Simulation summary

HISS gives O vacancy with 2 added H atoms near the amorphous La<sub>2</sub>O<sub>3</sub>/amorphous SiO<sub>2</sub> interface (0.5 Å into the amorphous La2O3 from interface 1) (remark: one site in one model; the passivant doesn't stay bonded at the defect; includes a wider rearrangement of the stack; an unsure charge correction; the same calculation in HSE06 missed its lab check) a (+4/+2) charge transition level above the a-La<sub>2</sub>O<sub>3</sub> VBM of 2.92 eV.